Calculated properties

Formula; Symmetry; Case; Theory; Remark; Magnetic moment of Ru [μB]
Cu; Fm-3m; ruthenium impurity atom on the (111) facet, unreconstructed, with the B step (close-packed, with a triangular microfacet), on the vicinal (332) surface with terraces 11.7 Å wide, one Ru per 7.6 Å of step, with Ru as an adatom on the terrace; RPBE on rescaled PBEsol geometries; relaxed with another moment than this method's; 2.1